DFT results

Crystal  Space group  Functional  Result
triclinic PdSi₄P₄  P1  r²SCAN  elastic stiffness C45 2.2 GPa; elastic stiffness C46 -1.0 GPa; elastic stiffness C56 -1.5 GPa
triclinic C₅H₁₁O₆P  P1̄  r2SCAN+rVV10  elastic stiffness C45 -0.7 GPa; elastic stiffness C46 -2.0 GPa; elastic stiffness C56 -0.3 GPa
hexagonal Mg₆NiBi₂  P6̄2m  r²SCAN  elastic stiffness C11 82.5 GPa; elastic stiffness C12 33.3 GPa; elastic stiffness C13 25.0 GPa; elastic stiffness C33 86.8 GPa; elastic stiffness C44 19.2 GPa
olivine-type Mg₂SiS₄  Pnma  r²SCAN  elastic stiffness C44 33.0 GPa; elastic stiffness C55 30.6 GPa; elastic stiffness C66 30.5 GPa
orthorhombic CaAg₅Al₇  Imm2  r²SCAN  elastic stiffness C11 164 GPa; elastic stiffness C12 59.6 GPa; elastic stiffness C13 50.8 GPa; elastic stiffness C22 169 GPa; elastic stiffness C23 52.7 GPa; elastic stiffness C33 167 GPa
V4CSe5  C2/m  r²SCAN  elastic stiffness C44 43.9 GPa; elastic stiffness C55 27.2 GPa; elastic stiffness C66 32.7 GPa; elastic stiffness C15 -6.0 GPa; elastic stiffness C25 -7.6 GPa; elastic stiffness C35 -15.7 GPa
orthorhombic YNi(SO₄)(OH)₃  Pnma  r2SCAN+U  elastic stiffness C44 34.7 GPa; elastic stiffness C55 45.6 GPa; elastic stiffness C66 47.9 GPa
orthorhombic Ba₂SrIr  Immm  r2SCAN+rVV10  elastic stiffness C11 38.7 GPa; elastic stiffness C12 8.9 GPa; elastic stiffness C13 8.9 GPa; elastic stiffness C22 52.6 GPa; elastic stiffness C23 5.7 GPa; elastic stiffness C33 16.0 GPa
Sc2V2O7  P-1  r2SCAN+U  elastic stiffness C11 218 GPa; elastic stiffness C12 126 GPa; elastic stiffness C13 112 GPa; elastic stiffness C22 241 GPa; elastic stiffness C23 116 GPa; elastic stiffness C33 225 GPa
monoclinic MnTi₂Se₄  C2/m  r²SCAN  elastic stiffness C44 47.5 GPa; elastic stiffness C55 39.7 GPa; elastic stiffness C66 29.5 GPa; elastic stiffness C15 -6.3 GPa; elastic stiffness C25 1.3 GPa; elastic stiffness C35 -2.2 GPa
trigonal PdIr₂F₉  P321  r²SCAN  elastic stiffness C11 55.7 GPa; elastic stiffness C12 8.6 GPa; elastic stiffness C13 38.5 GPa; elastic stiffness C33 95.1 GPa; elastic stiffness C44 46.3 GPa; elastic stiffness C14 -22.4 GPa
trigonal ordered Zr₀.₅Ti₁.₅C  P3̄m1  r²SCAN  elastic stiffness C11 330 GPa; elastic stiffness C12 61.7 GPa; elastic stiffness C13 46.8 GPa; elastic stiffness C33 242 GPa; elastic stiffness C44 15.3 GPa; elastic stiffness C14 27.4 GPa